First-principles data

Ba2Pt2SnSbGe4 [Amm2] | r²SCAN | average distance from Sb to its 5 nearest neighbors 2.842 Å